Calculated properties

one Cu ad-atom on Cu(111) covered by 1.0 ML of pseudomorphic Zn
functional: transition-state theory on r2SCAN+rVV10
remark: not checked against measurements; the added element's arrangement is assumed; only a scale, as the barrier is under 3 kT
per-path rate constant for hopping in the lowest-barrier direction at 25 °C: 1e+12 s⁻¹
per-path rate constant for hopping in the lowest-barrier direction at 100 °C: 1.2e+12 s⁻¹
per-path rate constant for hopping in the lowest-barrier direction at 250 °C: 1.3e+12 s⁻¹
per-path rate constant for hopping in the lowest-barrier direction at 400 °C: 1.4e+12 s⁻¹

surface reaction SiN(CH₃)₂_ads → N(CH₃)₂_ads + Si_ads on single-crystal Mo(321)
functional: RPBE//rev-vdW-DF2
remark: not checked against measurements
reaction energy with each species adsorbed separately: -0.87 eV

gas-phase reaction HfCpCl3 + Si(OH)2(OSiH3)2 → Hf(OSi(OH)(OSiH3)2)Cl3 + CpH, second reactant: a molecular model of a geminal silanol; surface modeled: silica
functional: ωB97X-D3(BJ)
d(H–C) of the new bond in the second product: 1.11 Å
Mayer bond index for the H-C bond formed in the second product: 0.92

isolated neutral S–Mn atom pair, lab energies for S on stationary Mn, classical scattering off the repulsive wall of the lowest electronic state found
functional: scalar-relativistic r2SCAN
remark: not checked against measurements
elastic stopping cross section at 158 eV: 221 eV Å²
elastic stopping cross section at 475 eV: 400 eV Å²
elastic stopping cross section at 1584 eV: 662 eV Å²
elastic stopping cross section at 4751 eV: 912 eV Å²

Si4O5N2 on Si(001), Si dangling bond (backed by three Si, a centre of the Pb family) near the interface, 0.9 Å into the Si from interface 1, total charge 0, reaction: Si-H → bare Si + H in a nearby bond
functional: HISS
remark: one path at one site in one model; the same calculation in HSE06 missed its lab check
E_TS − E_IS: 2.76 eV
reverse activation energy: 0.61 eV
reaction energy (negative = exothermic): 2.15 eV

In-Ga-Zn oxide (amorphous, 2:1:1 metal atomic ratio), Zn atom (neighbours O at 1.94, 2.00 and 2.09 Å; H at 1.54 Å; nearest metal Ga at 3.03 Å; 1.54 Å from the defect) at interstitial H (charge -1; as H on metal; nearest metals Zn at 1.5 Å, Ga at 2.1 Å, In at 2.6 Å, In at 3.2 Å and Ga at 3.5 Å)
functional: r²SCAN
remark: not checked against measurements; a learned potential made the glass; usually not the lowest form at this charge; without the cell's charged background, about 0.2 eV higher per unit of positive charge; with the core hole its sign may differ
ΔE_B(Zn 1s, initial state) with respect to the pristine-film Zn average: 0.46 eV
change in the atom's initial-state Zn 1s binding energy on introducing the defect: 0.23 eV

cubic CoSi (cobalt monosilicide) (P2₁3), self-supporting film (orientation (100), thickness 0.66 nm), thickness: 12 atomic layers, both terminations: Co/Si, cut 0.87 Å above the next Co/Si layer, top-face adsorbate: H (ordered, 5.2 atoms/nm²), T: 300 K, current: in-plane <100> axis of lower conductance
functional: r²SCAN
remark: not checked against measurements; magnetic here, unlike the bulk, perhaps spuriously
width-normalised Sharvin conductance G_Sh/W: 1.94 G₀/nm
conductance per unit cross-section in the ballistic limit: 0.229 ×10¹⁵ S/m²
ballistic conductance per area normalized to the bulk value: 3.48
fraction of bulk conductivity at the same constant scattering time: 5.82
G↑/(G↑ + G↓) in the ballistic limit (↑ = majority spin): 68 %

gas-phase reaction Si(CH3)3(N(CH3)2) + cyclo[OSiH2OSiH2OSiH2OSiH2] → Si(CH3)3(OSiH2OSiH2OSiH2OSiH2N(CH3)2), second reactant: a molecular model of a siloxane ring of four Si; surface modeled: silica
functional: ωB97M-V//ωB97X-D3(BJ)
remark: not checked against measurements
enthalpy of reaction at 298 K: -36.6 kJ/mol
reaction Gibbs energy Δ_rG at 100 °C and 1 bar: 31.0 kJ/mol
reaction Gibbs energy Δ_rG at 200 °C and 1 bar: 50.0 kJ/mol
reaction Gibbs energy Δ_rG at 300 °C and 1 bar: 69.0 kJ/mol
reaction Gibbs energy Δ_rG at 400 °C and 1 bar: 88.0 kJ/mol

InGaZnO4 (P2/m), P on O's site, with its cations ordered, on the O site with 3 In + 1 Zn neighbours at a mean 2.12 Å, net spin 1 μB at charge +4 and 0 μB at charge +3
functional: r²SCAN
remark: it has rearranged away from the named sites; one charge is never the lowest (negative U); an unsure charge correction; this method missed its lab check
E(4+/3+) - E_VBM: 0.89 eV
E_CBM - E(4+/3+): 0.90 eV

the gas-phase reaction AsH2Br → AsH + HBr
functional: ωB97M-V
remark: not checked against measurements; spin-contaminated; the products need a change of spin
ΔH‡_298K for a single step: 227.7 kJ/mol
single-step Gibbs free energy barrier at 298 K and 1 bar: 223 kJ/mol
single-step Gibbs free energy barrier at 500 K and 1 bar: 219 kJ/mol
single-step Gibbs free energy barrier at 700 K and 1 bar: 216 kJ/mol
entropy change from reactants to transition state at 298 K and 1 bar, one step: 17 J/(mol K)

gas-phase reaction ZnMe(NEtMe) → ZnMe(NHMe) + C2H4
functional: r2SCAN-D4//PBE0-D3(BJ)
remark: not checked against measurements
ΔH‡_298K for a single step: 253.0 kJ/mol

gas-phase dissociative ionization e⁻ + AlMe → Al⁺ + CH3 + 2 e⁻
functional: r2SCAN-D4//ωB97X-D3(BJ)
remark: not checked against measurements
thermochemical threshold E_th(0 K): 8.96 eV

4H-silicon carbide (P6₃mc), complex formed by substitutional P on the C site and a Si vacancy, C at the h site, Si at the k site, total moment 1 μB for q = -2 and 0 μB for q = -3, metastable geometry for q = -3
functional: HSE06 + one-dimensional multiphonon theory
remark: the same atoms are lower as another defect; such values missed their lab check badly, and real capture can be far faster
electron capture cross-section σ_n at room temperature via direct multiphonon emission, defect charge q = -2 before capture: 6.5e-19 cm²
electron capture cross-section σ_n at 150 K via direct multiphonon emission, defect charge q = -2 before capture: 6.5e-20 cm²
electron capture cross-section σ_n at 450 K via direct multiphonon emission, defect charge q = -2 before capture: 1.7e-18 cm²
C_n (300 K, direct multiphonon capture, defect charge q = -2 before capture): 1.3e-11 cm³/s
E_σ for electron capture near 300 K, initial charge state q = -2: 0.07 eV

wurtzite gallium nitride (P6₃mc), antisite N on the Ga sublattice, charge 0, C3v symmetry, local vibrational mode: the highest of 4 found about its light atoms
functional: r²SCAN
remark: the structure may be metastable in r2SCAN; further local modes may be missing; may depend on the cell's size and k-points; may lie within the host's longitudinal optical band
harmonic frequency: 761 1/cm
harmonic wavenumber after ¹⁴N → ¹⁵N isotopic substitution at the defect N atom: 755 1/cm

otherwise H-terminated Si(001)-(2×1), reaction AsH3(g) → AsH2* + H* (dissociative adsorption; AsH2 goes to the Si atom and H to the Ge atom) at the two atoms of one dimer (bare Si and bare Ge), 2.36 nm² supercell
functional: r2SCAN+rVV10
remark: not checked against measurements
adsorption energy before reaction, E(adsorbed) − E(separated): -0.89 eV
reaction energy ΔE, separated reactants → product: -2.25 eV

reaction InClBr(g) + e⁻ → InCl(g) + Br⁻(g)
functional: ωB97M-V//ωB97X-D3(BJ)
remark: not checked against measurements
thermochemical threshold E_th(0 K): -1.91 eV